First-principles data

We ran r²SCAN + SOC on holes in AgZn2GaTe4 (silver zinc gallium telluride) [I-42m] and found that its Seebeck coefficient at 600 K (doping 1e+18 per cm³) is 552 μV/K, its Seebeck coefficient at 600 K (doping 1e+19 per cm³) is 356 μV/K, its Seebeck coefficient at 600 K (doping 1e+20 per cm³) is 176 μV/K and its Seebeck coefficient at 600 K (doping 1e+21 per cm³) is 63 μV/K.
We ran r²SCAN + SOC on electrons in ZnSnTeO6 [P321] and found that its Seebeck coefficient at 600 K (doping 1e+18 per cm³) is -414 μV/K, its Seebeck coefficient at 600 K (doping 1e+19 per cm³) is -223 μV/K and its Seebeck coefficient at 600 K (doping 1e+20 per cm³) is -76 μV/K.
We ran HSE06 + SOC on holes in SrCaZnN2 (strontium calcium zinc nitride) [I4mm] and found that its Seebeck coefficient at 600 K (doping 1e+18 per cm³) is 692 μV/K, its Seebeck coefficient at 600 K (doping 1e+19 per cm³) is 494 μV/K, its Seebeck coefficient at 600 K (doping 1e+20 per cm³) is 298 μV/K and its Seebeck coefficient at 600 K (doping 1e+21 per cm³) is 115 μV/K.
We ran HSE06 + SOC on electrons in Na3InCl6 (sodium indium chloride) [P-31c] and found that its Seebeck coefficient at 600 K (doping 1e+18 per cm³) is -545 μV/K, its Seebeck coefficient at 600 K (doping 1e+19 per cm³) is -348 μV/K, its Seebeck coefficient at 600 K (doping 1e+20 per cm³) is -165 μV/K and its Seebeck coefficient at 600 K (doping 1e+21 per cm³) is -33 μV/K.
When electrons in Ga2S2Se2Sr [Cccm] is calculated with r²SCAN + SOC, the Seebeck coefficient at 600 K (doping 1e+18 per cm³) is -494 μV/K, the Seebeck coefficient at 600 K (doping 1e+19 per cm³) is -300 μV/K, the Seebeck coefficient at 600 K (doping 1e+20 per cm³) is -145 μV/K and the Seebeck coefficient at 600 K (doping 1e+21 per cm³) is -59 μV/K.
When holes in Ba3La4O9 (barium lanthanum oxide) [R3] is calculated with HSE06 + SOC, the Seebeck coefficient at 600 K (doping 1e+18 per cm³) is 761 μV/K, the Seebeck coefficient at 600 K (doping 1e+19 per cm³) is 563 μV/K, the Seebeck coefficient at 600 K (doping 1e+20 per cm³) is 365 μV/K and the Seebeck coefficient at 600 K (doping 1e+21 per cm³) is 171 μV/K.
When holes in SmCuP2 (samarium copper phosphide) [I4/mmm] is calculated with r²SCAN + SOC (remark: The undoped crystal's own electrons and holes change the coefficient by 10 μV/K or more up to 10²¹ per cm³ at 300 K, up to 10²¹ at 600 K and up to 10²¹ at 900 K, and the second set's often at heavier doping and lower temperature too. Those values, of which some even have their sign reversed, hang on the overlap, and on giving electrons and holes the same relaxation time. r2SCAN can close a real gap. In the DFT code and without spin-orbit coupling, HSE06 gives these bands no gap), the Seebeck coefficient at 600 K (doping 1e+18 per cm³) is -5 μV/K, the Seebeck coefficient at 600 K (doping 1e+19 per cm³) is -5 μV/K, the Seebeck coefficient at 600 K (doping 1e+20 per cm³) is -6 μV/K and the Seebeck coefficient at 600 K (doping 1e+21 per cm³) is -17 μV/K.
We ran r²SCAN + SOC on electrons in BPSe4 [I-4] and found that its Seebeck coefficient at 600 K (doping 1e+18 per cm³) is -590 μV/K, its Seebeck coefficient at 600 K (doping 1e+19 per cm³) is -393 μV/K, its Seebeck coefficient at 600 K (doping 1e+20 per cm³) is -201 μV/K and its Seebeck coefficient at 600 K (doping 1e+21 per cm³) is -56 μV/K.
When holes in RhSb2 (rhodium antimonide) [P21/c] is calculated with HSE06 + SOC, the Seebeck coefficient at 600 K (doping 1e+18 per cm³) is 42 μV/K, the Seebeck coefficient at 600 K (doping 1e+19 per cm³) is 143 μV/K, the Seebeck coefficient at 600 K (doping 1e+20 per cm³) is 192 μV/K and the Seebeck coefficient at 600 K (doping 1e+21 per cm³) is 79 μV/K.
We ran r²SCAN + SOC on electrons in BaZnV2O7 (barium zinc vanadium oxide) [P21/c] (remark: The electrons are so heavy that they may hop rather than move in bands, which the calculation assumes) and found that its Seebeck coefficient at 600 K (doping 1e+18 per cm³) is -793 μV/K, its Seebeck coefficient at 600 K (doping 1e+19 per cm³) is -595 μV/K, its Seebeck coefficient at 600 K (doping 1e+20 per cm³) is -396 μV/K and its Seebeck coefficient at 600 K (doping 1e+21 per cm³) is -195 μV/K.
We ran r²SCAN + SOC on electrons in La3Zn2Sb3O14 [R-3m] and found that its Seebeck coefficient at 600 K (doping 1e+18 per cm³) is -461 μV/K, its Seebeck coefficient at 600 K (doping 1e+19 per cm³) is -267 μV/K and its Seebeck coefficient at 600 K (doping 1e+20 per cm³) is -102 μV/K.
We ran HSE06 + SOC on electrons in Ba3Mg2Cu2Sb4 (barium magnesium copper antimonide) [P-3m1] and found that its Seebeck coefficient at 600 K (doping 1e+18 per cm³) is -549 μV/K, its Seebeck coefficient at 600 K (doping 1e+19 per cm³) is -476 μV/K, its Seebeck coefficient at 600 K (doping 1e+20 per cm³) is -282 μV/K and its Seebeck coefficient at 600 K (doping 1e+21 per cm³) is -110 μV/K.
When electrons in C14H24Ag2F4O4S4 [P-1] is calculated with r²SCAN + SOC (remark: The electrons are so heavy that they may hop rather than move in bands, which the calculation assumes), the Seebeck coefficient at 600 K (doping 1e+18 per cm³) is -712 μV/K, the Seebeck coefficient at 600 K (doping 1e+19 per cm³) is -514 μV/K, the Seebeck coefficient at 600 K (doping 1e+20 per cm³) is -314 μV/K and the Seebeck coefficient at 600 K (doping 1e+21 per cm³) is -98 μV/K.
We ran r²SCAN + SOC on electrons in GeSnTe2 [R3m] (remark: The undoped crystal's own electrons and holes change the coefficient by 10 μV/K or more up to 10²⁰ per cm³ at 300 K, up to 10²⁰ at 600 K and up to 10²⁰ at 900 K, and the second set's often at heavier doping and lower temperature too. Those values hang on the overlap, and on giving electrons and holes the same relaxation time. r2SCAN can close a real gap. HSE06 gives these bands a gap of 0.05 eV) and found that its Seebeck coefficient at 600 K (doping 1e+18 per cm³) is -86 μV/K, its Seebeck coefficient at 600 K (doping 1e+19 per cm³) is -99 μV/K, its Seebeck coefficient at 600 K (doping 1e+20 per cm³) is -157 μV/K and its Seebeck coefficient at 600 K (doping 1e+21 per cm³) is -79 μV/K.
We ran r²SCAN + SOC on electrons in Rh3InPbS2 [R-3m] (remark: The undoped crystal's own electrons and holes change the coefficient by 10 μV/K or more up to 10²¹ per cm³ at 300 K, up to 10²¹ at 600 K and up to 10²¹ at 900 K, and the second set's often at heavier doping and lower temperature too. Those values hang on the overlap, and on giving electrons and holes the same relaxation time. r2SCAN can close a real gap. HSE06 gives these bands no gap) and found that its Seebeck coefficient at 600 K (doping 1e+18 per cm³) is -12 μV/K, its Seebeck coefficient at 600 K (doping 1e+19 per cm³) is -12 μV/K, its Seebeck coefficient at 600 K (doping 1e+20 per cm³) is -14 μV/K and its Seebeck coefficient at 600 K (doping 1e+21 per cm³) is -25 μV/K.
We ran r²SCAN + SOC on electrons in CuC3N3H4Br [P-1] and found that its Seebeck coefficient at 600 K (doping 1e+18 per cm³) is -772 μV/K, its Seebeck coefficient at 600 K (doping 1e+19 per cm³) is -574 μV/K, its Seebeck coefficient at 600 K (doping 1e+20 per cm³) is -376 μV/K and its Seebeck coefficient at 600 K (doping 1e+21 per cm³) is -176 μV/K.